First-principles data

| Compound | Space group | System | Theory | Remark | Result |
|---|---|---|---|---|---|
| Al atom adsorbed on the Mo(110) surface | - | - | rev-vdW-DF2 | this method missed its lab check | E_f vs. bulk Al -0.53 eV |
| gaseous Rh(CO)(PMe3) | - | name: carbonyl(trimethylphosphine)rhodium | ωB97M-V//ωB97X-D3(BJ) | - | Rh 4d character of the vertically ionized orbital 54 %; Rh 5s character of the vertically ionized orbital 36 %; P 3p character of the vertically ionized orbital 4 %; RMS radius of the vertically ionized orbital 1.6 Å |
| non-crystalline Ga₂O₃ | - | O atom (of a hydroxyl; neighbours Ga at 1.92 Å (which has 4 O), Ga at 1.93 Å (5 O); H at 0.968 Å; 0.97 Å from the defect) at interstitial H (charge +1; as a hydroxyl; nearest metals Ga at 2.5 Å, Ga at 2.6 Å, Ga at 2.9 Å, Ga at 3.0 Å and Ga at 3.3 Å) | DFT (r2SCAN) | not checked against measurements; a learned potential made the glass; without the cell's charged background, about 0.2 eV higher per unit of positive charge; with the core hole its sign may differ | initial-state O 1s core-level shift (CLS) from the mean O binding energy in the defect-free film 1.24 eV; initial-state ΔBE(O 1s) vs. the same atom without the defect 1.59 eV |
| monoclinic ZrO₂ | - | vacancy-C pair (v_O–C_O), charge +1, spin 1/2, on the O site with 4 Zr at a mean 2.21 Å and the O site with 3 Zr at a mean 2.09 Å, about C1 symmetry, nucleus: O with 4 Zr at 2.16 to 2.27 Å, 2.62 Å from the atom with the most spin | DD-PBE0 on HSE06 geometries | this charge is never the stable one; the sign means little, as η is near 1 | electric quadrupole interaction constant eQV_zz/h of O-17 0.86 MHz |
| β-Ga2O3 (C2/m) with W on 8.33% of the Ga sites (3.2×10²¹ cm⁻³) | - | periodic array of neutral dopants, site beside 6 O, at the undoped r2SCAN lattice, a competing form, site symmetry m | DFT (r2SCAN) | not checked against measurements | energy relative to the preferred form with site symmetry m 0.47 eV; mean radius R1 of the first coordination shell of W 2.077 Å; distance from W to its closest neighboring atom 2.027 Å; longest W nearest-neighbor bond length 2.126 Å; shift of W away from its nominal lattice site 0.01 Å; mag. moment/dopant 1.25 Bohr magnetons |
| a-Si₃N₄ with 4.3 NH₂/nm² and 4.3 NH/nm² | - | etch step (*N)SiF3 + HF(g) + H2O(g) → *NH + H2O(g) + SiF4(g) (HF breaking the last Si-N back bond, with H2O as the proton's relay; once the site has reacted with 2 HF; the site also has a dative bond to *NH2), scission of the 1.72 Å bond at five-coordinate Si, initially bound to F (1.61, 1.61, 1.63 Å) and N (1.72, 2.15 Å), 1.16 nm² cell | HSE06-D3(BJ)//r2SCAN+rVV10 | not checked against measurements; its edge-sharing tetrahedra may be unusually reactive; one patch of a glass that a learned potential made; one site of one small amorphous model; the surface is metastable, as it has a lower form | E_rxn (non-interacting products minus non-interacting reactants) -0.34 eV; energy of the adsorbed products relative to the separated reactants -1.72 eV; ΔE for desorbing both volatile reaction products 1.39 eV |
| gas-phase TaF₅···SiH₂I₂ adduct formed prior to ligand exchange to TaF₄I and SiH₂FI | - | singlet state | ωB97X-D3(BJ) | - | S_rel (298 K, 1 bar, separated reactants as zero) -154.0 J/(mol K); overall charge on the first reactant's atoms by Hirshfeld (stockholder) partitioning -0.24 e |
| O-deficient, Yb-doped monoclinic HfO₂ (P21/c), 12.5% of cation sites holding Yb and 3.12% of O sites empty for charge neutrality | - | zero stress, one Hf₂₈Yb₄O₆₂ special quasirandom structure (SQS) | DFT (PBEsol) | not checked against measurements | direction-averaged optical permittivity 4.79 |
| Si(001)-(2×1) with all other surface sites capped by H | - | reaction PH3(g) → PH2* + H* (dissociative adsorption) at the two atoms of one dimer (bare Si and bare Si), periodic surface cell, 2.36 nm² | transition-state theory on rev-vdW-DF2//r2SCAN+rVV10 | r2SCAN+rVV10 missed its lab check on barriers | log10 of the rate constant in s⁻¹ from the adsorbed state at 1000 °C 10.5 |
| baddeleyite-type HfO₂ | - | diffusion of the S_O-v_O complex, path: the lowest for long-range travel within one plane, charge +2 | DFT (PBEsol) | not checked against measurements | barrier height for migration 2.38 eV |
| perovskite SrTiO3 with 1 Sr vacancy and 1 O vacancy in 8 formula units | - | lowest arrangement found, stress-free, space group Cm, pseudocubic axes a ≤ b ≤ c, single domain at 0 K and fixed strain | DFT (PBEsol) | the same calculation in r2SCAN+rVV10 missed its lab check; functionals disagree on whether it's polar; the cell is polar, so this may be a frozen ferroelectric's response; omits the quantum motion that keeps real SrTiO3 non-polar | minimum principal static relative permittivity 66.1; middle principal value of the diagonalised static permittivity tensor 94.9; maximum static dielectric eigenvalue ε_max 243 |
| OH-covered Cu₂O(100) (5.6 bridging OH per nm²), a model for native Cu oxide | - | MoCl5 adsorbed on a full inhibitor layer of butanethiol (bound by BuSH + OH* → C4H9S* + H2O; 5.6 per nm²), less one molecule per cell,, A = 1.43 nm², P = 10 Pa | transition-state theory on HSE06-D3(BJ)//r2SCAN+rVV10 | not checked against measurements; its electronic state is in doubt; with estimated vibrations | log10 θeq of the intact molecule at 400 °C, neglecting reactions -2.2 |
| a-SiO₂ (4.1 OH/nm²) | - | etch step (*O)3SiF + ClF3(g) → (*O)2SiF2 + *OClF2 (ClF3 breaking the Si-O back bond), at the Si atom initially bonded to one F (1.59 Å) and three O (1.60, 1.61, 1.63 Å), 1.63 Å bond cleaved, 1.45 nm² surface cell | rev-vdW-DF2//r2SCAN+rVV10 | r2SCAN+rVV10 missed its lab check on barriers; a lower path may exist; one patch of a glass that a learned potential made; one site of one small amorphous model; the reference surface relaxed to a lower form; the surface is metastable, as it has a lower form | forward barrier from the adsorbed state 0.77 eV; energy of the transition state with respect to the infinitely separated reactants 0.11 eV; reverse barrier height 1.35 eV; overall Ea (max. rise from any state to a later state) 0.77 eV |
| F on O's site in a stack of amorphous HfO2 and amorphous SiO2 between TiN(001) electrodes with 1.7 more O per nm² | - | 2.1 Å from the electrode's outer plane at interface 1 (with the amorphous HfO₂), at a site bonded to 2 Hf + 1 Ti, 8.6×10¹³ per cm² | LAK | one site in one model | defect-to-electrode electron transfer (Bader charge analysis) 0.48; Bader charge of the F atom -0.82 e |
| ordered Sc₀.₁₂₅Al₀.₈₇₅N | Cm | La atom occupying an Al lattice site (La_Al), ordered alloy, Wyckoff position 2a, coordinated by 4 N at an average distance of 1.91 Å | DFT (r2SCAN) | - | Bader charge on La for defect charge state q = 0 1.81 e; Bader charge on La for defect charge state q = -1 1.64 e |
| bare Si0.5Ge0.5(100), with buckled dimers (p(2×2)) | - | surface Si atom (bonded to Si and 2 Ge, and to I of the adsorbate; 0.6 Å below the adsorbate-free surface's top heavy atom) beside reacted SiH2I2 (split into H2ISi (on Ge and Si) and I (on Si)), coverage 0.82 per nm² | HSE06 ΔSCF on r2SCAN+rVV10 geometries | its lab check passed, but had no case like this; one random arrangement of the alloy; other products may be lower | Si 2p3/2 core-electron binding energy (CEBE) from the adsorbate-free substrate's vacuum level on a scale anchored to one measured line 104.88 eV; ΔEB(Si 2p3/2) relative to the substrate line 0.65 eV |
| clean NiSi(010) (Pnma setting, b the shortest axis) | - | surface Si atom (bonded to 4 Ni and Si, and to O of the adsorbate; 0.1 Å below the adsorbate-free surface's top heavy atom; one of 2 alike) beside intact adsorbed acetylacetone (enol), adsorbed at a surface density of 0.89 × 10¹⁴ per cm² | r2SCAN ΔSCF on r2SCAN+rVV10 geometries | its lab check passed, but had no case like this; the thin slab distorts; the surface is metastable, as it has a lower form | binding energy Eb of the silicon 2p3/2 level with respect to the Fermi energy after calibration to one experimental line 100.02 eV; ΔEB(Si 2p3/2) relative to the substrate line 0.46 eV; initial-state component of the Si 2p3/2 binding energy shift with respect to the substrate line 0.29 eV; ΔBE_final(Si 2p3/2) vs. substrate peak 0.17 eV |
| O-deficient, Yb-doped monoclinic Hf₀.₅Zr₀.₅O₂ (P21/c), 6.25% of cation sites holding Yb and 1.56% of O sites empty for charge neutrality | - | zero stress, one Hf₁₅Zr₁₅Yb₂O₆₃ special quasirandom structure (SQS) | DFT (r2SCAN) | - | εr^S (static, mean) 18.6; lowest principal static dielectric constant at constant strain 15.6; intermediate principal static dielectric constant (strain-clamped) 19.4; largest principal low-frequency dielectric constant, clamped (fixed strain) 20.8 |
| N adatom on a freestanding 2H-MoSe₂ monolayer | - | - | r2SCAN+rVV10 | the same atoms are lower as another defect; such values missed their lab check | E(+1/0) - E_VBM -0.01 eV; E_CBM - E(+1/0) 1.58 eV; ε(+1/0) vs. vacuum -5.59 eV; E(0/-1) - E_VBM 1.34 eV; E_CBM - E(0/-1) 0.23 eV; ε(0/-1) vs. vacuum -4.24 eV |
| gas-phase reaction HfCp(NMe2)3 + HF → HfCpF(NMe2)2 + HNMe2 | - | - | r2SCAN-D4//PBE0-D3(BJ) | not checked against measurements | ΔH_rxn at 298 K -121.4 kJ/mol |
| W(110) (clean surface) | - | reaction MoOCl4 → MoOCl3* + Cl* at a full inhibitor layer of acetic acid (bound by AcOH → C2H3O2* + ½ H2; 7.4 per nm²), less one molecule per cell,, simulation cell cross-section 1.48 nm² | r2SCAN+rVV10 | not checked against measurements; a product has no bond to the surface, and might desorb; the inhibitors move aside, over an unknown barrier | reaction energy before product desorption, relative to the separated reactants -1.90 eV |
| polar orthorhombic (Pca21) Hf0.5Zr0.5O2 with Ta on 3.12% of the cation sites and N on 1.56% of the anion sites | - | stress-free, one quasi-random Zr16Hf15TaO63N cell, uniform polarization reversal through the tetragonal structure | DFT (LDA) | not checked against measurements | polarisation switching barrier 56.9 meV per formula unit; E_reversed − E_initial (dopants fixed in place) -0.5 meV per formula unit; ½ΔP on switching, c-axis component 56.5 μC/cm² |
| free-standing (100) slab of tetragonal (P42/nmc) Hf₀.₅Zr₀.₅O₂ with 8 cation layers | - | indices based on a 3.6 × 3.6 × 5.2 Å unit cell, layered Hf/Zr ordering, 5 adsorbed H₂O per face, 37 Å² surface cell | r2SCAN+rVV10 | not checked against measurements; some molecules are loosely bound and turn easily; sensitive to the arrangement of H | layer-averaged cation Bader charge (cation layer 7, numbered from the side with the higher vacuum level) 2.68 e; layer-averaged cation Bader charge (cation layer 8, numbered from the side with the higher vacuum level) 2.65 e |
| Ru(0001) (clean surface) | - | methoxo(methyl)bis(methylcyclopentadienyl)hafnium adsorbed on a full inhibitor layer of acetic acid (bound by AcOH → C2H3O2* + ½ H2; 7.6 per nm²), simulation cell cross-section 1.57 nm² | optB88-vdW//r2SCAN+rVV10 | not checked against measurements | E_ads of the molecule (negative = bound) -0.80 eV |